lanthanum cadmium oxide (La2CdO4) [Pnma] / DD-RSH-CAM with spin-orbit coupling / calculated minimum direct energy gap less the fundamental gap with the dielectric-dependent range-separated hybrid DD-RSH-CAM: 0.04 eV
orthorhombic perovskite LaScO3 / DD-RSH-CAM with spin-orbit coupling / calculated minimum direct energy gap less the fundamental gap with the dielectric-dependent range-separated hybrid DD-RSH-CAM: 0.00 eV